{"formula": "Ge/ZnSe0.8125Te0.1875 on Ge(110)", "xc": "HSE06 with spin–orbit coupling", "remark": "this method failed a lab check: barrier for electrons", "conduction band offset (second layer relative to the first layer) [eV]": 0.142}
{"formula": "monoclinic SrGa4O7(001) contacted by orthorhombic ZrTe5(021)", "xc": "r2SCAN+rVV10 with HSE06 band edges", "remark": "this method failed a lab check: a barrier's change between two metals on one substrate", "n-type Schottky barrier height [eV]": 0.918, "p-type Schottky barrier height [eV]": 3.46}
{"formula": "hexagonal ScAl3C3(0001) on a cubic Si(111) substrate", "xc": "r2SCAN+rVV10 with HSE06 band edges", "valence band offset (film relative to the substrate) [eV]": 0.622, "conduction band offset (film relative to the substrate) [eV]": 0.236}
{"formula": "orthorhombic AuSn4(010) on top of hexagonal WC(10-10)", "xc": "r2SCAN+rVV10", "W_sep [J m⁻²]": 1.96, "closest atomic contact across the interface [Å]": 2.24, "contact potential Vc [eV]": -1.19}
{"formula": "rhombohedral NiS(10-11) on top of orthorhombic Si2N2O(010)", "xc": "r2SCAN+rVV10", "remark": "this method failed a lab check: work of separation", "W_sep [J m⁻²]": 1.05}
{"formula": "orthorhombic YAlO3(100) on a rhombohedral LaSb5O12(10-14) substrate", "xc": "r2SCAN+rVV10 with HSE06 band edges", "valence band offset (film relative to the substrate) [eV]": 0.217, "conduction band offset (film relative to the substrate) [eV]": 2.87}
{"formula": "Fm-3m Li2O(111) on P63/mmc BaNiO3(10-10)", "xc": "r2SCAN+rVV10 with HSE06 band edges", "valence band offset (film relative to the substrate) [eV]": 1.05, "conduction band offset (film relative to the substrate) [eV]": 4.52}
{"formula": "orthorhombic Cu3Sn(001) on top of tetragonal CdGeAs2(110)", "xc": "r2SCAN+rVV10", "closest atomic contact across the interface [Å]": 2.55, "interface dipole barrier [eV]": -0.0600}